DFT results

When an F atom (bonded to C; F-C 1.36 Å; one of 4 alike) of intact adsorbed hexafluorobutadiene on HfO2(-111) (monoclinic, clean surface) (adsorption density 0.76 nm⁻²) is calculated with r2SCAN ΔSCF on r2SCAN+rVV10 geometries (remark: its lab check passed, but had no case like this; at best metastable, as a reacted form is lower), the binding energy Eb of the fluorine 1s level with respect to the vacuum level of the surface without adsorbates (calibrated to one measured line) is 692.10 eV.